Computed values

hybrid DFT (HSE06) predicts that cubic CoCuAl₄O₈ (F-43m) has a largest atomic spin magnetic moment of 2.687 Bohr magnetons. DFT (r2SCAN) gives triclinic C₄H₁₀Br₂CuN₁₀ (P-1) a largest atomic spin magnetic moment of 0.577 Bohr magnetons. r²SCAN+rVV10 gives triclinic NiCO₅ (P1) (up-up-down-down spin configuration) a largest atomic spin magnetic moment of 1.482 Bohr magnetons and a relative energy E_rel (ferromagnetic start = 0) of 0.204 meV per Ni atom. DFT (PBEsol) predicts that SrRuTeO6 (P312) (-1.5% biaxial strain in the (0001) plane) has a largest atomic spin magnetic moment of 1.223 Bohr magnetons, a strain energy of 5.434 meV per atom and a mean in-plane stress σ_∥ (positive = tensile) of -4.140 GPa.